1. CuPt-ordered InGaP2 (space group R3m): PBE computed band gap 0.74 eV; vs experimental value: band gap = 1.8 eV (CuPt-ordered, 298 K, spontaneously ordered sample, approximate value)
2. cubic K2SnBr6 (space group Fm-3m), on the lattice of K2SeBr6: HSE06@PBE computed band gap 2.11 eV